Computed values

Hf2SnGeO8 (Cmmm) / SCAN (remark: doubtful: it includes the strain energy of another functional's geometry) / enthalpy of formation -2.8 eV/atom
Ti2NiCu (P21/m), +1.5% uniaxial strain along [001] / r2SCAN / N(E) within ~0.2 eV of E$_{F}$ 0.621 states/eV per atom
monoclinic aluminum sulfide Al$_{2}$S$_{3}$ (Cc), using the Al$_{2}$Se$_{3}$ cell parameters / PBEsol / reciprocal of the direction-averaged inverse hole effective mass 1.875 m_0
tetragonal intermetallic Th$_{2}$Ga (I4/mcm) / r²SCAN+SOC / enthalpy of formation -0.4 eV/atom